crystal; case; theory; remark; result
amorphous multicomponent oxide with In, Ga and Zn cations in a mole ratio of 5:1:3; O atom (of those within 4 Å) whose 1s level changes most at an O vacancy (charge +2); r2SCAN with a full core hole; "such values missed their lab check; a learned potential made the glass; some sites aren't minima in HSE06; some sites include a lasting rearrangement of the glass"; "centroid of the O K-edge X-ray absorption spectrum between 528 and 548 eV, broadened by 1 eV, aligned to the experimental peak of ZnO and averaged over 27 sites 538.38 eV; centre of gravity of the oxygen K-edge X-ray absorption from 528 to 548 eV, with 1 eV broadening and the energy scale set by the measured ZnO peak, smallest of 27 site values 537.89 eV; centre of gravity of the oxygen K-edge X-ray absorption from 528 to 548 eV, with 1 eV broadening and the energy scale set by the measured ZnO peak, largest of 27 site values 538.78 eV; 1σ spread of the O K-edge absorption centroid over 27 sites 0.23 eV; O K-edge XAS centroid (528–548 eV, 1 eV broadening, calibrated to the measured ZnO peak), averaged over the 6 sites bonded to 2 In and 2 Zn 538.34 eV; O K-edge XAS centroid (528–548 eV, 1 eV broadening, calibrated to the measured ZnO peak), averaged over the 5 sites bonded to 3 In and 1 Zn 538.21 eV"
amorphous gallium-zinc oxide (2:1 Ga:Zn); O atom (of those within 4 Å) whose 1s level changes most at an O vacancy (charge 0); r2SCAN with half a core hole; "such values missed their lab check; a learned potential made the glass; some sites include a lasting rearrangement of the glass"; "O K-edge NEXAFS centroid position (528 to 548 eV, broadened by 1 eV, energy axis calibrated on the experimental ZnO peak, mean of the 13 absorbing sites with a first coordination shell of 3 Ga) 539.19 eV; O K-edge XAS centroid (528–548 eV, 1 eV broadening, calibrated to the measured ZnO peak), averaged over the 3 sites bonded to 1 Ga and 3 Zn 538.70 eV; site-averaged O K-edge onset shift ΔE_onset (32 sites, relative to the same atom in the defect-free cell) -0.43 eV; shift in the O K-edge onset energy relative to the same atom in the defect-free structure, lowest value among 32 sites -1.41 eV; O K-edge absorption onset shift relative to the same atom without the defect, maximum over 32 sites 0.45 eV; spread (1 s.d.) of the X-ray absorption onset shift at the oxygen K edge among 32 sites 0.44 eV"
amorphous multicomponent oxide with In, Ga and Zn cations in a mole ratio of 1:3:2; random O atom, pristine structure; LAK with a full core hole on r2SCAN geometries; "such values missed their lab check; a learned potential made the glass"; "O K-edge XAS centroid (528–548 eV, 1 eV broadening, calibrated to the measured ZnO peak), averaged over the 4 sites bonded to 1 Ga and 2 Zn 538.59 eV; O K-edge XAS centroid (528–548 eV, 1 eV broadening, calibrated to the measured ZnO peak), averaged over the 3 sites bonded to 1 Ga and 3 Zn 538.95 eV; O K-edge XAS centroid (528–548 eV, 1 eV broadening, calibrated to the measured ZnO peak), averaged over the 4 sites bonded to 2 In and 1 Ga 538.39 eV; O K-edge XAS centroid (528–548 eV, 1 eV broadening, calibrated to the measured ZnO peak), averaged over the 7 sites bonded to 1 In and 2 Ga 538.66 eV; centroid of the O K-edge X-ray absorption spectrum between 528 and 548 eV, broadened by 1 eV, aligned to the experimental peak of ZnO and averaged over the 5 sites where O is coordinated by 1 In, 1 Ga and 1 Zn 538.60 eV; O K-edge XAS centroid (528–548 eV, 1 eV broadening, calibrated to the measured ZnO peak), averaged over the 3 sites bonded to 1 In and 3 Zn 538.44 eV"